Calculations on an O atom (bonded to 2 In and 1 Ga; 2.93 Å from the defect) at an O vacancy (charge 0; the missing O was bonded to 2 In and 1 Ga; nearest metals Ga at 1.5 Å, In at 1.8 Å, In at 2.4 Å, Zn at 3.2 Å and Zn at 3.2 Å) in a-InGaZnO4 (cooling rate 3 K/ps) with DFT-r2SCAN (remark: such values missed their lab check; a learned potential made the glass) yield an electric quadrupole coupling constant C_Q of the O-17 nucleus of 3.95 MHz and a quadrupole asymmetry parameter η of 0.48.